Computed values

| formula | system | theory | density of states within about 0.2 eV of the Fermi level [states/eV per atom] | mean Fermi velocity [10⁵ m/s] |
|---|---|---|---|---|
| δ2-MoN | uniaxial strain ∥ [0001]: -0.5% | WC | 0.804 | 3.637 |